* isolated Co adatom on Cu(110) under 1.5% biaxial tensile strain: r2SCAN+rVV10 (remark: the adatom is metastable, as it's lower once it enters or rearranges the surface) energy change on exchange with a surface atom -0.062 eV